Q: What does HSE06 hybrid DFT give for LaMoO3 (Pnma, no. 62)?
A: The calculated bandgap is 2.59 eV.

Task: estimate the r2SCAN meta-GGA result for SrZrO3 (Pnma).
Answer: G 90 GPa and Young's modulus E 227 GPa
In experiments on SrZrO3 (Pnma), the Young's modulus is 169.5 GPa (perovskite, ceramic, pressureless sintered, nanoindentation).

Task: estimate the r2SCAN meta-GGA result for a (2-1-14)-oriented CdAlSiAs3 surface (P3_1, no. 144).
Answer: γ_surf 0.65 J/m²

Q: What does strained cells' stresses (r²SCAN) give for AgCu2PSe4 (Pmn2_1, no. 31) (temperature: 600, bands: hse06, carriers: holes, doping: 19)?
A: The longitudinal modulus C_L as entered in AMSET is 95 GPa.

Task: estimate the r²SCAN+rVV10 result for Cu2AuTaTe4 (Pma2, no. 28).
Answer: atomic volume 27.0 Å³/atom

Task: estimate the DFT (PBEsol) result for HfOs2Ir2Ga3 (R3m, no. 160).
Answer: magnetization M 0.00 μ_B/atom

Task: estimate the G0W0 from r²SCAN, with spin-orbit coupling where it matters, averaged at 300 K, over all directions result for TlBa2TaO6 (Fm-3m).
Answer: average electron effective mass (G0W0) 0.34 m_e

Q: What does r2SCAN meta-GGA give for MgCoO2 (P3m1, no. 156)?
A: The formation energy per atom is -1.97 eV/atom.

Task: estimate the r²SCAN+U result for GaVO4 (P3121).
Answer: atomic volume 15.4 Å³/atom

Task: estimate the r2SCAN meta-GGA result for BaGeO3 (P63cm) (temperature: 300).
Answer: r2SCAN BTE 4ph share of heat-carrying phonon scattering at T = 300 K 8.2 % and phonon mean free path at which the normalized cumulative κ_L reaches 0.5 (BTE with r2SCAN, T = 300 K) 15.9 nm

Q: What does HSE06 hybrid DFT give for LiMg2RuH7 (P6_3/mmc, no. 194)?
A: The calculated lowest direct bandgap is 4.55 eV and the calculated band gap with SOC is 4.53 eV.

Task: estimate the r²SCAN+U result for HfV3O8 (Pc, no. 7).
Answer: G 90 GPa and Young's modulus E 233 GPa